First-principles data

At the r²SCAN+rVV10//rev-vdW-DF2 level, the reaction ScCp2Cl* + H* → ScCpCl* + CpH* on Al/Sc-terminated Al3Sc(111) precovered with 10.3 H per nm² (in-plane cell area 2.03 nm²) (remark: the same calculation in rev-vdW-DF2 missed its lab check on clean surfaces' barriers; only an estimate, as no saddle converged) shows an activation energy Ea (reference: reactants adsorbed separately) of 1.56 eV.
According to PW6B95-D3(BJ)//ωB97X-D3(BJ), an intermediate of the gas-phase ligand exchange Ru(MeCp)2 + AlCl3 → Ru(MeCp)Cl + Al(MeCp)Cl2 (singlet state, old and new bonds both present) (remark: not checked against measurements) has a H(298 K) − ΣH(free reactants, 298 K) of 63.5 kJ/mol.
At the HSE06 level, palladium substituting for titanium (Pd_Ti) in antiferrodistortive strontium titanate (charge -2, spin 1, about Ci symmetry, nucleus: Ti with 6 O at 1.80 to 2.02 Å, 3.9 Å from the atom with the most spin, mean of 4 alike) (remark: hardly checked against measurements for such a metal; some of the distortion may be the host's own; the orbital term is left out, and may be large) shows a ⁴⁷Ti anisotropic hyperfine coupling b (A∥ = a + 2b) of -0.62 MHz.
At the r²SCAN+rVV10 level, layered hexagonal (held flat) GaN with Be on 12.5% of the cation sites and Hf on 12.5% of the cation sites (stress-free, one quasi-random Ga36Be6Hf6N48 cell) shows an average Bader charge per Ga atom of 1.68 e, an average Bader charge per Hf atom of 2.36 e, an average Bader charge per Be atom of 1.74 e and an average Bader charge per N atom of -1.78 e.
According to HSE06 on r²SCAN geometries, an O atom (bonded to 1 In and 2 Ga; 3.48 Å from the defect) at interstitial H (charge -1; as a hydroxyl; nearest metals Ga at 2.5 Å, Ga at 2.5 Å, Ga at 2.8 Å, In at 2.8 Å and In at 3.0 Å) in amorphous InGaZnO_x (In/Ga/Zn molar ratio 1/2/1) (remark: such values missed their lab check; a learned potential made the glass; it may ionize in a larger cell; metals trap two of the electrons, and in HSE06 such forms are almost never as stable as charge +1; includes a lasting rearrangement of the glass) has a C_Q (e²qQ/h) of ¹⁷O of 6.19 MHz.
According to rev-vdW-DF2, an ordered monolayer of the amine C12H27N (R-NH2 → RNH2*, R = dodecyl) on pristine (110) face of NiAl (4.33 molecules per square nanometre, with 1 in the computational cell) has a number of tail bonds in the gauche conformation of 0 per cell, a mean count of surface attachment bonds of 1 per molecule and a bond distance between the adsorbate N and the surface Al of 2.14 angstrom.
According to DD-PBE0 on HSE06 geometries, the scandium-magnesium pair (Sc_Si–Mg_Si) in 4H-silicon carbide (4H polytype, charge 0, spin 3/2, on the hexagonal site of Si and the quasi-cubic site of Si, about Cs symmetry, nucleus: C with 2 Si at 1.82 Å, 1 Mg at 2.08 Å and 1 Sc at 2.10 Å, with the most spin) (remark: the ground state is unsure) has a carbon-13 contact hyperfine coupling of 12.4 MHz, a dipolar part of the ¹³C hyperfine interaction, (A∥ − A_iso)/2 of 16.9 MHz and a Voronoi spin population of the atom of 0.587 electrons.
At the DLPNO-CCSD(T)/CBS//B3LYP-D4 plus ωB97M-V/SMD solvation with no outer waters level, the aqueous equilibrium [MoO2(C2O4)(H2O)2] + C2H2O4 ⇌ [MoO2(C2HO4)2(H2O)] + H2O (ligand, in any protonation state: oxalate) (remark: not checked against measurements, and ωB97M-V/SMD's mean absolute error on binding constants is 9.3 log units) shows a logarithmic equilibrium constant log K at 25 °C of -1.9.
At the r²SCAN+rVV10//rev-vdW-DF2 level, the reaction Si2H6* → SiH3SiH2* + H* on Si-terminated IrSi(011) (axes b < a < c) precovered with 8.9 Cl per nm² (1.57 nm² cell) (remark: not checked against measurements) shows an energy of reaction with all species adsorbed separately of -2.08 eV.
At the LAK on r²SCAN geometries level, an O atom (bonded to 2 In and 2 Ga; to 1 In and 2 Ga without the defect; 3.32 Å from the defect) at interstitial H (charge -1; as a hydroxyl; nearest metals Zn at 2.3 Å, Zn at 2.4 Å, In at 2.6 Å, Ga at 2.6 Å and Ga at 2.7 Å) in amorphous InGaZnO_x (In/Ga/Zn molar ratio 2/3/1) (remark: such values missed their lab check; a learned potential made the glass; metals trap two of the electrons, and in HSE06 such forms are almost never as stable as charge +1; includes a lasting rearrangement of the glass) shows a C_Q (e²qQ/h) of ¹⁷O of -1.06 MHz.
At the PBEsol on HSE06 geometries level, the nitrogen-bismuth pair (N_i–Bi_Si) in silicon (charge +1, spin 1/2, about Cs symmetry, nucleus: Si with 3 Si at 2.34 Å and 1 Bi at 2.71 Å, 6.0 Å from the atom with the most spin) (remark: sensitive to the k-mesh) shows a Voronoi spin population of the atom of 0.132 electrons.
At the ωB97M-V/C-PCM//B3LYP-D4 level, the aqueous oxidation of the Si-H bond of SiH-H on an edge of a ten-atom cage cut from silicon and capped with H, as on a (100) face (a cluster model of silicon) by peracetic acid with HF (3 further explicit waters, etchant at 1 mol/L, its parts already together, one-step oxidation) (remark: this method missed its lab check) shows a complexation free energy at 25 °C (reactant complex minus separated reactants) of 37.6 kJ/mol, a relative Gibbs free energy of the TS (separated reactants = 0, 25 °C, forms Si-O and H-O, breaks Si-H and O-O, transfers 4 H) of 143.4 kJ/mol and a Gibbs energy ΔG of the post-reactive complex relative to the reactants at infinite separation (25 °C) of -387.3 kJ/mol.
At the r²SCAN+rVV10 level, wurtzite ZnO with 8.33% Cd on the cation sublattice ((0001) film, in-plane biaxial strain -1%, a single quasi-random Zn44Cd4O48 configuration) shows an average Born effective charge of Zn perpendicular to the c axis of 2.09 e, a Z*33(Zn), mean, with axis 3 along c of 2.16 e, an average Born effective charge of Cd perpendicular to the c axis of 2.19 e, a Z*33(Cd), mean, with axis 3 along c of 2.26 e, an average Born effective charge of O perpendicular to the c axis of -2.10 e and a Z*33(O), mean, with axis 3 along c of -2.17 e.
At the r²SCAN+rVV10 level, a loss peak (mostly the O-H stretch of OH bonded to Ga) in the infrared difference spectrum (after less before, reacting groups only, field normal to the surface, 20 cm-1 line width) of the step O-AlCl2* + H2O → O-AlCl(OH)* + HCl (earlier: AlCl3 monomer binds at O-H and loses Cl as HCl) on a-InGaZnO4 (6.9 OH/nm²) (in-plane cell area of 1.2 nm²) (remark: such values missed their lab check in r2SCAN+rVV10; one small patch, and a learned potential made the glass; noisy force constants; the product may have lower forms) shows a wave number (harmonic) of 3813 cm⁻¹.
At the r2SCAN level, substitutional Si on the C site near the SiO2/4H-SiC(1-100) interface (0.2 Å into the amorphous SiO2 from interface 2, at a site bonded to 1 O + 3 Si, Fermi level at the VBM of 4H-SiC, against Si and graphite) (remark: one site in one model; its depth differs with its charge; not checked against measurements) shows a ΔHf (q = +1) of -0.14 eV.
According to HSE06 on r²SCAN geometries, a Ga atom (bonded to 5 O at 1.86 to 2.21 Å) in amorphous InGaZnO_x (In/Ga/Zn molar ratio 3/2/1) (pristine, quenched model 3) (remark: such values missed their lab check; a learned potential made the glass) has a ⁷¹Ga NMR quadrupolar coupling parameter C_Q of 18.6 MHz.